Computed values

Ru5Ni (space group R32, #155)
functional: r2SCAN
ΔH_f: 0.07 eV/atom

rhombohedral TlScK₂Cl₆ (space group R3, no. 146), Rb substituting for K (site 1 of 2), 1 out of 8
functional: HSE06
theoretical widest DOS gap near the Fermi level E_F: 4.737 eV
theoretical E_gap (HOMO-LUMO): 4.737 eV

ScAsSe (space group Pnma), I substituting for Se, 1 in 8
functional: PBEsol
theoretical E_gap (HOMO-LUMO): 0.000 eV

B4P2AsSb (space group P-4m2, #115), neutral phosphorus vacancy defect (Vac_{P}), 32-atom supercell
functional: vdW-DF2
remark: doubtful: the cell, or its vacuum, may be too small for this result
theoretical widest DOS gap near the Fermi level E_F: 1.036 eV

Ga4Al3P2As5 (space group P1, #1)
functional: r2SCAN
unit cell dimension a: 3.970 Å
lattice parameter b: 6.872 Å
cell parameter along the c axis: 11.89 Å

Pb3Sn3SeTe5(110) slab (space group P2/m, #10), thickness t = 11.6 Å
functional: HISS
theoretical energy gap: 0.69 eV

Ti5Ta2Nb (space group Fmm2, #42), neutral titanium vacancy defect (Vac_{Ti}) (site 1 of 3), relative to the pure elements, supercell of 32 atoms
functional: MS-PBEl
remark: doubtful: it includes the strain energy of another functional's geometry
E_form: 2.25 eV

Ni6BSi2 (space group P31m, #157)
functional: HSE06
electronic density of states near the Fermi level (within about 0.4 eV): 0.295 states/eV per atom

Zr2TiNb3N6 (space group P3m1, #156), neutral titanium-on-niobium antisite (Ti_{Nb}) (site 2 of 3), relative to the pure elements, supercell of 48 atoms
functional: HSE06
remark: doubtful: it includes the strain energy of another functional's geometry
E_form: -0.63 eV

Mg2Sn5 (space group P4/mbm, #127)
functional: PET-MAD-S 1.6 (machine-learned potential)
compression modulus: 47 GPa

Pt3Ga(101) slab (space group I4/mcm, #140), thickness t = 9.0 Å
functional: TM
remark: doubtful: it includes the strain energy of another functional's geometry
surface energy: 2.02 J/m^2

ordered K0.4Li0.6Br (space group C2/m, #12), neutral bromine vacancy defect (Vac_{Br}) (site 3 of 3), 30-atom supercell
functional: vdW-DF
remark: doubtful: the cell's symmetry or starting geometry may have kept it from a lower structure
total spin moment m_s of the cell: 0.924 μB
max. atomic spin moment m_s: 0.130 μB

Rb2MoCl4Br2 (space group I4/mmm, #139)
functional: HSE06
net magnetization: 0.22 μB per atom

Y8Cu3Au3Zn2 (space group I4/mmm, #139)
functional: HISS
remark: doubtful: it includes the strain energy of another functional's geometry
ΔE_mix vs. P4/mmm Y4Au3Zn and P4/mmm Y4Cu3Zn: -10.60 meV per atom

Ga4Al2As3P3 (space group C2)
functional: GFN1-xTB (tight binding)
compression modulus: 59 GPa

ordered Hf0.5Zr0.5Ga(110) slab (space group I41md, #109), thickness t = 4.1 Å
functional: PBEsol
remark: doubtful
E_vac − E_F: 4.53 eV

rubidium difluoroiodate(100) slab (space group Pca21, #29), thickness t = 8.4 Å
functional: r2SCAN
surface energy: 0.22 J/m^2

Hf5Zn (space group P4/mmm, #123)
functional: r2SCAN
unit cell dimension a: 3.182 Å
cell parameter along the c axis: 12.44 Å

CaMgAgAu4 (space group I-4m2, #119)
functional: PET-OMAD-S (machine-learned potential)
volume per atom: 18.9 A^3/atom

ordered PtSe1.5Te0.5 (space group P3m1, #156), neutral platinum vacancy defect (Vac_{Pt}) (site 2 of 4), 36-atom supercell
functional: HISS
electronic density of states near the Fermi level (within about 0.4 eV): 0.230 states/eV per atom

YMnSiN (space group P4/nmm), (100) surface, 3.6 Å film
functional: PBEsol+DMFT
maximum dynamically screened moment of a d shell in the paramagnetic state: 1.447 μB
largest instantaneous d-electron local moment: 2.461 μB
quasiparticle mass enhancement: 2.472

zinc silicate phase II, zirconium substitutional on zinc (Zr_{Zn}), 1 in every 8 substituted
functional: HSE12s
theoretical E_gap (HOMO-LUMO): 2.759 eV

VNi14Ga (space group P4/mmm, #123), neutral nickel vacancy defect (Va_{Ni}) (site 3 of 5), relative to the pure elements, supercell of 32 atoms
functional: N12
remark: doubtful: it includes the strain energy of another functional's geometry
E_form: 1.99 eV

ordered GaP0.75Sb0.25 (space group P3m1, #156), neutral phosphorus vacancy defect (Vac_{P}) (site 3 of 3), relative to the pure elements, supercell of 32 atoms
functional: PET-OMat-S+D3(BJ) (machine-learned potential)
E_form: 3.13 eV

LuO2 (space group C2/m, #12), selenium substitutional on oxygen (Se_{O}) (next to 1 O), 1 in every 16 substituted
functional: r²SCAN+rVV10
theoretical widest DOS gap near the Fermi level E_F: 3.382 eV
theoretical E_gap (HOMO-LUMO): 3.382 eV

YAg6Al4 (space group P-6m2), neutral H interstitial, 33-atom cell, from the pure elements
functional: r²SCAN+SOC
remark: doubtful: it includes the strain energy of another functional's geometry
E_form: 0.48 eV

LaAuZn2In(100) slab (space group I-4m2, #119), thickness t = 6.5 Å
functional: r2SCAN
E_vac − E_F: 3.57 eV

Mn3SnC (space group Pm-3m, #221), nitrogen substitutional on carbon (N_{C}), 1 in every 7 substituted
functional: PBEsol
unit cell dimension a: 3.836 Å
average distance from the impurity site to the 6 nearest atoms: 1.897 Å
relative change in volume per atom: -0.333 %

Si3CSn2(010) slab (space group Cm, #8), thickness t = 7.7 Å
functional: PBEsol
electronic density of states near the Fermi level (within about 0.2 eV): 0.437 states/eV per atom

thiodithiazyl dichloride, 2D form
functional: r2SCAN
remark: doubtful
conduction band minimum below the vacuum level: 4.54 eV

calcium metaniobate (space group C2/m, #12)
functional: r²SCAN+D3(BJ)-ATM
m_e*: 1.21 m₀

Fe4Pt2Pd2Ni(100) slab (space group C2/m, #12), thickness t = 10.7 Å
functional: PBEsol
electronic density of states near the Fermi level (within about 0.2 eV): 0.842 states/eV per atom
spin polarization P close to the Fermi level: -59.42 %
max. atomic spin moment m_s: 3.044 μB